First-principles data

We ran DFT-r2SCAN on CaLaRhGa in #38 and found that its shear modulus G is 21.3 GPa, its Young modulus is 56.6 GPa, its Poisson's ratio ν is 0.33, its density ρ is 5.87 g/cm3, its bulk modulus is 53.6 GPa and its elastic anisotropy (universal index) is 0.40.